First-principles data

| formula | symmetry | system | method | remark | formation energy [eV] |
|---|---|---|---|---|---|
| Pt3NiAl4 | R3 | point defect V_Al[0] (next to 6 Al, 2 Ni and 5 Pt), under -0.5% of biaxial strain in the (0001) plane ({111} on the underlying cubic axes), 32-atom cell, from the pure elements | MACE-MPA-0 (machine-learned potential) | - | 2.28 |
| GeSi9 | P1 | point defect V_Si[0] (site 5 of 9), 30-atom cell, Ge-rich | DFT (PBEsol) | doubtful | 3.24 |